Computed values

CoPd2Pt9 [P4/mmm]; DFT-r2SCAN; Fermi-level density of states g(E<sub>F</sub>) in the presence of SOC: 1.28 per eV per atom
YMg<sub>2</sub>Au<sub>4</sub>Al [R-3m, no. 166]; DFT-r2SCAN; Fermi-level density of states g(E<sub>F</sub>) in the presence of SOC: 0.34 per eV per atom
WPt<sub>9</sub>Al<sub>2</sub> [P4/mmm, no. 123]; DFT-r2SCAN; Fermi-level density of states g(E<sub>F</sub>) in the presence of SOC: 0.46 per eV per atom; atomization energy per atom with SOC: 5.63 eV atom⁻¹
Pd<sub>3</sub>InSn<sub>2</sub> [P2<sub>1</sub>/m, no. 11]; DFT-r2SCAN; Fermi-level density of states g(E<sub>F</sub>) in the presence of SOC: 0.28 per eV per atom
Y<sub>3</sub>RuSn<sub>2</sub> [Pnma, no. 62]; DFT-r2SCAN; Fermi-level density of states g(E<sub>F</sub>) in the presence of SOC: 0.64 per eV per atom
Ca<sub>3</sub>Pt<sub>2</sub>Sb<sub>3</sub> [Cmcm, no. 63]; DFT-r2SCAN; Fermi-level density of states g(E<sub>F</sub>) in the presence of SOC: 0.26 per eV per atom
La<sub>2</sub>VPt<sub>3</sub>Ge<sub>4</sub> [P-4m2, no. 115]; DFT-r2SCAN; Fermi-level density of states g(E<sub>F</sub>) in the presence of SOC: 0.30 per eV per atom
Co<sub>2</sub>SnGe [P2<sub>1</sub>/c, no. 14]; DFT-r2SCAN; Fermi-level density of states g(E<sub>F</sub>) in the presence of SOC: 0.63 per eV per atom
Sr<sub>2</sub>SnGeN [P2<sub>1</sub>/m, no. 11]; r2SCAN+rVV10; Fermi-level density of states g(E<sub>F</sub>) in the presence of SOC: 0.24 per eV per atom
BaRhIrGa<sub>2</sub> [I-4m2, no. 119]; DFT-r2SCAN; Fermi-level density of states g(E<sub>F</sub>) in the presence of SOC: 0.27 per eV per atom
CrAu14Zn [Amm2]; DFT-r2SCAN; Fermi-level density of states g(E<sub>F</sub>) in the presence of SOC: 0.34 per eV per atom
YPtZnAl<sub>2</sub> [I4mm, no. 107]; DFT-r2SCAN; Fermi-level density of states g(E<sub>F</sub>) in the presence of SOC: 0.43 per eV per atom; atomization energy per atom with SOC: 4.42 eV atom⁻¹
CaCuSn [Pnma, no. 62]; DFT-r2SCAN; Fermi-level density of states g(E<sub>F</sub>) in the presence of SOC: 0.44 per eV per atom
NbPdAuZn [P4mm, no. 99]; DFT-r2SCAN; Fermi-level density of states g(E<sub>F</sub>) in the presence of SOC: 0.48 per eV per atom
VAu8 [I4/mmm]; DFT-r2SCAN; Fermi-level density of states g(E<sub>F</sub>) in the presence of SOC: 0.53 per eV per atom
LaMgPt<sub>2</sub>Al [I-4m2, no. 119]; DFT-r2SCAN; Fermi-level density of states g(E<sub>F</sub>) in the presence of SOC: 0.52 per eV per atom; atomization energy per atom with SOC: 4.94 eV atom⁻¹
La4Rh2I [R-3m]; r2SCAN+rVV10; Fermi-level density of states g(E<sub>F</sub>) in the presence of SOC: 0.84 per eV per atom
hcp Re; DFT-r2SCAN; Fermi-level density of states g(E<sub>F</sub>) in the presence of SOC: 0.64 per eV per atom
AuCu3-type NdPt<sub>3</sub>; DFT-r2SCAN; Fermi-level density of states g(E<sub>F</sub>) in the presence of SOC: 0.69 per eV per atom
MgNi<sub>4</sub>Bi [F-43m, no. 216]; DFT-r2SCAN; Fermi-level density of states g(E<sub>F</sub>) in the presence of SOC: 0.82 per eV per atom
Pd<sub>2</sub>AuBi<sub>4</sub> [R-3m, no. 166]; r2SCAN+rVV10; Fermi-level density of states g(E<sub>F</sub>) in the presence of SOC: 0.35 per eV per atom
Bi<sub>5</sub>Se<sub>5</sub>S<sub>2</sub> [C2/m, no. 12]; r2SCAN+rVV10; Fermi-level density of states g(E<sub>F</sub>) in the presence of SOC: 0.26 per eV per atom
CoPt3 [C2/m]; DFT-r2SCAN; Fermi-level density of states g(E<sub>F</sub>) in the presence of SOC: 0.94 per eV per atom; atomization energy per atom with SOC: 5.09 eV atom⁻¹
CaZrTaIr2 [I-4m2]; DFT-r2SCAN; Fermi-level density of states g(E<sub>F</sub>) in the presence of SOC: 0.53 per eV per atom; atomization energy per atom with SOC: 6.28 eV atom⁻¹
YIrZn<sub>11</sub> [C2/m, no. 12]; DFT-r2SCAN; Fermi-level density of states g(E<sub>F</sub>) in the presence of SOC: 0.32 per eV per atom; atomization energy per atom with SOC: 2.32 eV atom⁻¹
RuTa<sub>3</sub>Se<sub>8</sub> [Imm2, no. 44]; r2SCAN+rVV10; Fermi-level density of states g(E<sub>F</sub>) in the presence of SOC: 0.21 per eV per atom
Sr<sub>2</sub>Pd<sub>4</sub>AuGa<sub>3</sub> [P-4m2, no. 115]; DFT-r2SCAN; Fermi-level density of states g(E<sub>F</sub>) in the presence of SOC: 0.47 per eV per atom
NbPt<sub>5</sub>Cu [P4/mmm, no. 123]; DFT-r2SCAN; Fermi-level density of states g(E<sub>F</sub>) in the presence of SOC: 0.88 per eV per atom; atomization energy per atom with SOC: 5.55 eV atom⁻¹
BaRhIrSb<sub>2</sub> [I-4m2, no. 119]; r2SCAN+rVV10; Fermi-level density of states g(E<sub>F</sub>) in the presence of SOC: 0.53 per eV per atom
HfTaMo [Amm2, no. 38]; DFT-r2SCAN; Fermi-level density of states g(E<sub>F</sub>) in the presence of SOC: 0.90 per eV per atom
Lu<sub>3</sub>Os [Pnma, no. 62]; DFT-r2SCAN; Fermi-level density of states g(E<sub>F</sub>) in the presence of SOC: 0.65 per eV per atom; atomization energy per atom with SOC: 5.39 eV atom⁻¹
Sr<sub>2</sub>AgAuBi<sub>2</sub> [P3m1, no. 156]; r2SCAN+rVV10; Fermi-level density of states g(E<sub>F</sub>) in the presence of SOC: 0.02 per eV per atom